Zr2PdH2 [I4/mmm] was studied in PBEsol with the coupling to phonons, where its γ equals 10.21 mJ/(mol K²).